Computed values

At the hybrid DFT (HSE06) level, AgIn₂₄As₇Se₂₄ in P1, No. 1 shows a calculated VBM–CBM gap of 0.92 eV.
According to DFT (r2SCAN), V₆AlSn in Pm3̄, No. 200 has a rigidity modulus of 67 GPa and a Young's modulus of 170 GPa.
According to hybrid DFT (HSE06), Pr₂(CN₂)₃ in C2/m, No. 12 (remark: 4f levels left out) has a calculated VBM–CBM gap of 3.57 eV.
According to DFT (r2SCAN), the (021) surface of LuMoO4 in C2/c (remark: perhaps lowered by a distortion) has a specific surface energy of 1.11 J/m2.